Computed values

- CaIrNi (Imma, No. 74): DFT-PBEsol optical reflectivity at a wavelength of 589 nm 65.72 %, refractive index at a wavelength of 589 nm 2.398, optical extinction coefficient at a wavelength of 589 nm 4.054, refractive index at a wavelength of 193 nm 1.361, optical extinction coefficient at a wavelength of 193 nm 1.798
- V6GePb (Pm-3, No. 200), at 6 gigapascals: DFT-PBEsol optical reflectivity at a wavelength of 589 nm 53.76 %, refractive index at a wavelength of 193 nm 1.952, optical extinction coefficient at a wavelength of 193 nm 2.020
- Mo2Al3 (I4/mmm), at 4.5 GPa: DFT-r2SCAN optical reflectivity at a wavelength of 589 nm 54.16 %, refractive index at a wavelength of 589 nm 3.526, optical extinction coefficient at a wavelength of 589 nm 3.207, refractive index at a wavelength of 193 nm 2.242, optical extinction coefficient at a wavelength of 193 nm 2.768
- GaAlNAs (Pmm2, No. 25): DFT-PBEsol optical reflectivity at a wavelength of 589 nm 25.30 %, refractive index at a wavelength of 589 nm 2.954, optical extinction coefficient at a wavelength of 589 nm 0.430, refractive index at a wavelength of 193 nm 1.853, optical extinction coefficient at a wavelength of 193 nm 2.477
- MgTiCdGa (Pmmm, No. 47): vdW-DF2 optical reflectivity at a wavelength of 589 nm 53.03 %, refractive index at a wavelength of 589 nm 3.869, optical extinction coefficient at a wavelength of 589 nm 3.040, refractive index at a wavelength of 193 nm 0.385, optical extinction coefficient at a wavelength of 193 nm 2.110
- Sc2C (discandium carbide) (P-3m1, No. 164): DFT-r2SCAN optical reflectivity at a wavelength of 589 nm 32.58 %, refractive index at a wavelength of 589 nm 2.869, refractive index at a wavelength of 193 nm 1.900, optical extinction coefficient at a wavelength of 193 nm 1.904
- Cs2N2F (C2/m, No. 12): DFT-r2SCAN optical reflectivity at a wavelength of 589 nm 4.589 %, refractive index at a wavelength of 589 nm 1.541, optical extinction coefficient at a wavelength of 589 nm 0.064, refractive index at a wavelength of 193 nm 1.622, optical extinction coefficient at a wavelength of 193 nm 0.017
- HfZrMo4O16 (C2, No. 5), (001) biaxial strain, ε = +1%: DFT-r2SCAN (remark: doubtful: two programs disagree under PBEsol) optical reflectivity at a wavelength of 589 nm 17.11 %, optical extinction coefficient at a wavelength of 193 nm 1.171